DFT results

a shorted capacitor of polar (Pca21) Hf0.5Zr0.5O2 (001) between O-ended RuO2(100) electrodes, 8 cation planes thick, ordered alloy, rutile RuO2 strained to fit the film, abrupt single-domain model, polarization counted from cubic fluorite, with 1/2 O removed and 1/2 N added for each outermost cation at its top interface, polarized toward the top interface / spin-polarized r2SCAN+rVV10 on geometries relaxed without spin (remark: not checked against measurements; an electrode reconstructed; an energy is sensitive to spin; the film became distorted at an interface; the reference film became distorted at an interface; includes any change in the interface's reconstruction) / energy change from the stoichiometric interface (relative to O2 and N2 at 0 K, uncorrected): 3.24 eV per O replaced
short-circuited Ru(0001)/HfO2(111)/Ru(0001) capacitor with a polar Pca2_1 film, 6 cation planes thick, hcp Ru strained to fit the film, abrupt single-domain model, polarization counted from cubic fluorite, with 1/2 O removed and 1/2 F added for each outermost cation at its top interface, polarized away from the top interface / LDA on r2SCAN+rVV10 geometries (remark: not checked against measurements; includes any change in the interface's reconstruction) / energy change from the stoichiometric interface (relative to O2 and F2 at 0 K, uncorrected): 0.11 eV per O replaced